Computed values

Formula; Symmetry; System; Functional; Remark; Result
α-cristobalite SiO2(101) with 4.9 single silanols per nm²; -; "band of the bend of OH bonded to B (mixed with the symmetric B-O stretch of OH bonded to B; the 3rd highest in wavenumber of 3 such; one mode per cell) at the reacting site before the step B-O-H* + Hf(NMe2)4 → B-O-Hf(NMe2)3* + HNMe2 (earlier: BCl3 binds at O-H and loses Cl as HCl, then H2O replaces the grafted group's Cl with OH, releasing HCl (twice)), 1.6 nm² cell"; r2SCAN+rVV10; not checked against measurements; absolute IR intensity A per cell (E-field perpendicular to the surface) 25 km/mol
gas-phase ligand-exchange reaction AlH(CH₃)Cl + BH₃ → AlH₂Cl + BH₂CH₃; -; -; PBE0-D3(BJ)//ωB97X-D3(BJ); not checked against measurements; ΔH of reaction at 298 K -8.8 kJ/mol
gaseous GeCl(NH2)3; -; name: triaminochlorogermane; binary-encounter-Bethe (BEB) theory on G0W0 levels//ωB97X-D3(BJ); not checked against measurements; "σ_ion (total, electron impact, 12 eV) 0.578 Å²; σ_ion (total, electron impact, 15 eV) 2.32 Å²; σ_ion (total, electron impact, 20 eV) 5.59 Å²; σ_ion (total, electron impact, 30 eV) 10.3 Å²; σ_ion (total, electron impact, 50 eV) 14.2 Å²; σ_ion (total, electron impact, 70 eV) 14.9 Å²"
aqueous cleavage of the Si-N bond of Si(OSi(OH)3)(OH)2-NHSiH3 (a cluster model of nitride with silica on it) by two HF; -; associative mechanism, 3 additional explicit waters, preformed etchant complex at 1 mol/L; PBE0-D3(BJ)/SMD//B3LYP-D4; "this method missed its lab check; ωB97M-V's Si-N barriers are far below those from measured etch rates"; "maximum Gibbs energy rise from the reactants or any minimum to a later transition state at 25 °C 32.7 kJ/mol; lg(k/s⁻¹) per bond from Eyring theory at 25 °C and c(preassociated etchant) = 1 mol/L 7.1"
a-InGaZnO₄ at a low density of 5.53 g/cm³; -; "In atom (neighbours O at 2.14, 2.15, 2.18, 2.25 and 2.31 Å; nearest metal Ga at 3.13 Å; 2.06 Å from the defect) at an O vacancy with one H 2.1 Å away (charge 0; as H on metal; the missing O was bonded to 2 In and 1 Zn; the metals nearest to the vacant site are In at 2.1 Å, In at 2.1 Å, Zn at 2.4 Å, Zn at 3.6 Å and Zn at 3.6 Å)"; DFT-r2SCAN; "not checked against measurements; a learned potential made the glass; the structure isn't a minimum in HSE06; it may ionize in a larger cell; this method's Ga and In couplings were 30 to 70% too small in two measured radicals; the isotropic part lacks core polarization; this form is never the stable one in HSE06"; "Fermi contact term for ¹¹⁵In 1416 MHz; A_min(¹¹⁵In) (hyperfine principal value of smallest magnitude) 1381 MHz; ¹¹⁵In hyperfine coupling tensor principal component (intermediate in magnitude) 1383 MHz; largest-magnitude principal value of the ¹¹⁵In hyperfine tensor 1484 MHz"
hexagonal La₂O₃; -; defect pair of fluorine on the oxygen site and silicon on the lanthanum site (FO–SiLa), charge +1, spin 1/2, on the O site with 6 La at a mean 2.73 Å, about C1 symmetry, nucleus: La with 6 O at 2.33 to 2.83 Å and 1 F at 2.73 Å, with the most spin; DFT-HSE06; "this charge is never the stable one; the cell is far too small for this state"; "Voronoi spin population of the atom 0.147 electrons; s-projected spin magnetization within the atom's PAW sphere 0.002 electrons; l = 1 component of the spin population in the atom's PAW sphere 0.007 electrons; integrated d spin density inside the atomic PAW sphere 0.055 electrons; f-orbital spin population in the atom's PAW sphere 0.012 electrons"
Al(111) (clean surface); -; O atom (bonded to 3 Al of the surface) of reacted CO2 (split into O (on Al) and CO (on Al)), adsorbed at an areal density of 0.91/nm²; RPBE ΔSCF on r2SCAN+rVV10 geometries; "its lab check passed, but had no case like this; other products may be lower"; binding energy of the O 1s photoemission line (zero at the Fermi level, calibrated using one measured line) 530.82 eV
beta-Si₃N₄ (0001) (clean surface); -; "C atom (bonded to N and 3 C; C-N 1.51 Å, C-C 1.52 to 1.53 Å) of intact adsorbed SiH2(NHtBu)2, adsorbed at an areal density of 0.67/nm²"; r2SCAN on r2SCAN+rVV10 geometries; "the surface is metastable, as it has a lower form; partly dissociated, with a bond stretched by over 18%; at best metastable, as a reacted form is lower"; "ground-state QTAIM charge of C 0.37 e; q_Bader(C) with the core hole (hole charge included) -0.69 e; Bader electrons gained by the adsorbate upon core-hole creation (overestimates the charge transfer) 0.16"
RuSi; No. 221; vacancy-assisted vanadium migration, substituting for Si, as a complex with a vacant Si site; optB86b-vdW on r2SCAN geometries; "not checked against measurements; a moment differs between the k-meshes; activation energies built on it missed their lab check"; activation energy for migration in three dimensions 3.67 eV
initially clean Si(100)-p(2×2) (asymmetric dimers) with 6.8 HCl/nm² added; -; recoil ejection of Cl from the surface, chlorine at the very top of the slab, attached through 1 Cl–Si bond, recoiling perpendicularly outward, 0 K, 1.18 nm² cell; RPBE on r2SCAN geometries; the same calculation in r2SCAN missed its lab check on differences between elements' cohesive energies; E_removal (neutral Cl to infinite separation, unrelaxed) 4.13 eV
alpha-Al2O3; R-3c; Ga on Al's site next to a vacancy of Al, charge 0, spin 3/2, about C1 symmetry, nucleus: O with 3 Al at 1.86 to 1.93 Å, 3.28 Å from the atom with the most spin; DFT-HSE06; "a state with opposed spins is lower; the ground state is unsure"; l = 1 component of the spin population in the atom's PAW sphere 0.636 electrons
non-crystalline Ga-Zn oxide of metal composition Ga:Zn = 1:5; -; O atom (neighbours Zn at 1.94 Å (which has 4 O), Zn at 1.96 Å (4 O), Zn at 1.97 Å (4 O), Zn at 1.99 Å (4 O)), quenched, defect-free, sample ID 7, 1 eV broadening applied, energy calibrant: measured ZnO peak; LAK with a full core hole on r2SCAN geometries; "not checked against measurements; a learned potential made the glass"; "X-ray absorption cross-section σ at O K-edge peak 1 of 2 1.26 Mb; X-ray absorption cross-section σ at the 2nd of 2 O K-edge peaks 0.51 Mb"
amorphous InGaZnO_x (In/Ga/Zn molar ratio 2/3/1); -; O atom (bonded to 2 In and 1 Ga at 1.88 to 2.18 Å), no defects, quench #3; r2SCAN with semicore states; "such values missed their lab check; a learned potential made the glass"; ¹⁷O C_Q 3.58 MHz
bare monoclinic HfO2(-111); -; "F atom (in F5W; bonded to W; 2.8 Å above the adsorbate-free surface's top heavy atom) of the adsorbed product of the step WF6 → WF5* + F*, coverage 0.76 per nm²"; PBEsol ΔSCF on r2SCAN+rVV10 geometries; "not checked against measurements; the product may have lower forms"; E_B(F 1s) − E_B(F 1s, F bonded to W in WF₆ gas) -3.25 eV
non-crystalline In-Ga oxide of metal composition In:Ga = 2:1; -; "Ga atom (bonded to 4 O; 3.00 Å from the defect) at an O vacancy holding one H (charge +1; as H on metal; the missing O was bonded to 2 In and 1 Ga; nearest metals Ga at 1.9 Å, In at 2.1 Å, In at 2.4 Å, Ga at 3.0 Å and In at 3.1 Å)"; DFT-r2SCAN; "such values missed their lab check; a learned potential made the glass"; "⁷¹Ga NMR quadrupolar coupling parameter C_Q -18.0 MHz; asymmetry parameter η of the electric field gradient tensor 0.58"
reaction Mo(PhMe)2* → Mo(cyclo[C(CH2)CHCHCHCHCH])(PhMe)* + H* on Mo(110) precovered with 9.1 O per nm²; -; A = 1.75 nm²; rev-vdW-DF2; "this method missed its lab check on clean surfaces' barriers; the barrier may be too high, as the path starts above the reactants' lowest state; the layer rearranges into a higher form than its reference, and a lower one may exist; it binds differently on the clean surface; the clean surface's cell may differ in width"; transition-state energy relative to that on the clean surface, both referenced to the gas phase 1.16 eV
non-crystalline In-Ga oxide of metal composition In:Ga = 1:5; -; "Ga atom (bonded to 4 O; 3.61 Å from the defect) at an O vacancy with one H 2.2 Å away (charge -1; as H on metal; the missing O was bonded to 3 Ga; the metals nearest to the vacant site are Ga at 1.5 Å, Ga at 1.6 Å, Ga at 2.2 Å, In at 3.2 Å and Ga at 3.4 Å)"; DFT-r2SCAN; "such values missed their lab check; a learned potential made the glass; metals trap two of the electrons, and in HSE06 such forms are almost never as stable as charge +1"; "⁷¹Ga NMR quadrupolar coupling parameter C_Q 23.3 MHz; asymmetry parameter η of the electric field gradient tensor 0.70"
the reactant complex of the gas-phase abstraction CoH(PF3)4 + H → Co(PF3)4 + H2; -; doublet; ωB97M-V//ωB97X-D3(BJ) (ωB97X-V for some structures); not checked against measurements; H − H(separated reactants) at 298 K -82.1 kJ/mol
Si-N bond scission by aqueous H₃PO₄ in SiF₃-N(SiH₃)₂ (a model cluster for Si3N4); -; plus 4 explicit H2O, etchant conc. 1 M, proceeding associatively; PBE0-D3(BJ)/SMD//B3LYP-D4; this method missed its lab check; Gibbs free energy of the product complex relative to the separated reactants at 25 °C -10.4 kJ/mol
AuAl₂; No. 225; free-standing [100] nanowire (d = 0.96 nm), Al₁₆Au₈ per period, 24 atoms in total; PBEsol on rescaled r2SCAN geometries; this method missed its lab check on elements' work functions; WF 4.46 eV
amorphous Ga-Zn oxide (Ga:Zn = 1:1); -; "O atom (bonded to 1 Ga and 2 Zn; 3.81 Å from the defect) at interstitial H (charge +1; as a hydroxyl; nearest metals Ga at 2.4 Å, Zn at 2.6 Å, Ga at 3.2 Å, Zn at 3.4 Å and Zn at 3.6 Å)"; LAK on r2SCAN geometries; "such values missed their lab check; a learned potential made the glass; includes a lasting rearrangement of the glass"; ¹⁷O C_Q 4.83 MHz
interfacial As dangling bond backed by two Ga and one Al, with Cl added, in Al₂O₃ on As-terminated GaAs(001); -; 1.0 Å into GaAs from its As-terminated (001) underside, which forms interface 2 with Al₂O₃; DFT-HSE06; "one site in one model; the site was built around H, so may be tight; a lower structure may be missing; the passivant also bonds to other atoms; not checked against measurements"; "energy released on binding a free Cl atom when E_F lies at the top of the GaAs valence band 1.00 eV; energy released on binding a free Cl atom with the Fermi level in the middle of the GaAs band gap 1.63 eV; energy released on binding a free Cl atom with the Fermi level at the bottom of the GaAs conduction band 1.92 eV"
Mo(C₆H₆) adsorbed on the Si-terminated Mo₃Si(110) surface precovered with 17.7 Si atoms/nm²; -; A = 1.35 nm²; rev-vdW-DF2; "this method missed its lab check on clean surfaces; the search may have missed a lower arrangement of the layer"; "E_f [reference phases: Mo(s), CH₄(g), H₂(g)] 5.19 eV; adsorption energy relative to that on the clean surface (positive = destabilized) -0.01 eV"
initially bare cubic TaN(100), then modified (added O: 10.4 per nm²); -; recoil ejection of O from the surface, outermost O atom with 2 O-Ta bonds to the surface, 9.677 eV recoil along the outward surface normal, 0.77 nm² cell, 0 K, single trajectory; r2SCAN molecular dynamics; -; "instantaneous restoring force experienced by O at time 5.14 fs 5.76 eV/Å; instantaneous restoring force experienced by O at time 11.28 fs 5.98 eV/Å; instantaneous restoring force experienced by O at time 19.58 fs 2.84 eV/Å; instantaneous restoring force experienced by O at time 30.57 fs 1.41 eV/Å; instantaneous restoring force experienced by O at time 44.23 fs 0.68 eV/Å; instantaneous restoring force experienced by O at time 60.1 fs 0.25 eV/Å"
amorphous InGaZnO_x (In/Ga/Zn molar ratio 2/1/2); -; "Zn atom (bonded to 4 O; 2.92 Å from the defect) at an O vacancy (charge 0; the missing O was bonded to 2 In and 1 Zn; nearest metals In at 1.7 Å, In at 1.9 Å, Zn at 2.0 Å, Zn at 2.9 Å and Ga at 3.6 Å)"; DFT-r2SCAN; "such values missed their lab check; a learned potential made the glass"; "⁶⁷Zn quadrupole coupling constant (C_Q) 14.7 MHz; asymmetry parameter η of the electric field gradient tensor 0.76"
Ge-Ge bond oxidation of GeH₂(OH)-GeH₃ (germanium cluster model) by H₂O₂ with HF in aqueous solution; -; nonconcerted oxidation, 3 additional explicit H₂O, 1 M preformed etchant complex; r2SCAN-D4/SMD//B3LYP-D4; "this method missed its lab check; ωB97M-V's barriers for Ge and SiGe are far above those from measured etch rates"; "maximum Gibbs energy rise from the reactants or any minimum to a later transition state at 25 °C 74.1 kJ/mol; lg(k/s⁻¹) per bond from Eyring theory at 25 °C and c(preassociated etchant) = 1 mol/L -0.2"
WSSe bilayer undergoing AbA BcB → AbA CaC interlayer sliding, layers Se-W-S (lower) and S-W-Se (upper) counted from the bottom; -; 2 GPa out-of-plane compression, bottom-to-top site notation, anions capitalized; DFT (LDA); not checked against measurements; "Frenkel-Kontorova shear soliton energy 1.455 eV/nm; tensile domain-wall energy per unit length in the FK model 2.283 eV/nm; Frenkel–Kontorova width of a tensile-type domain wall 4.52 nm"
ZnF2(101); -; reaction ZnCl* + F* + SiCl4(g) → ZnCl2* + SiFCl3(g) at a top Zn atom (originally bonded to 5 F), 1.32 nm² cell; r2SCAN+rVV10; "not checked against measurements; a state may be metastable"; reaction energy of ligand uptake -0.81 eV
bare Rh(111); -; ordered monolayer of the phosphonic acid C18H39O3P (R-PO(OH)2 → RPO3H* + ½ H2, R = octadecyl), 4.6 molecules per nm², 2 per cell; r2SCAN+rVV10 on rev-vdW-DF2 geometries; not checked against measurements; "SAM formation energy per molecule vs the unfunctionalized surface and gas-phase precursor (negative if exothermic) -3.20 eV; WF of the uncoated surface 5.25 eV"
4H-SiC; -; defect pair of sulfur on the carbon site and titanium on the silicon site (SC–TiSi), 4H structure, net charge +2, C3v-symmetric geometry; PBEsol at r2SCAN's lattice; -; ⟨d(S–Si)⟩ over 3 Si neighbors of the defect S 2.190 angstrom
interstitial H near the interface of amorphous Al2O3 on SnO(001); -; within amorphous Al₂O₃, 4.9 Å off interface 2, attached to 1 O in charge state q = +1, to 2 Al in charge state q = -1; r2SCAN+rVV10; "one site in one model; one charge is only metastable; its depth differs with its charge; the same calculation in HSE06 missed its lab check"; "thermodynamic charge-state transition energy (+1/-1) from the valence band top of SnO 0.10 eV; thermodynamic charge-state transition energy (0/-1) from the valence band top of SnO -1.10 eV"
perovskite KTaO₃:Nb (4 Nb_Ta per 8 f.u.); -; one SQS realization, σ = 0, space group Cc; DFT-PBEsol; not checked against measurements; "lowest Γ-point optical phonon frequency (40-atom cell, no LO-TO splitting) 67 cm^-1; maximum zone-center optical frequency ω_max for the 40-atom cell excluding LO-TO splitting 904 cm^-1"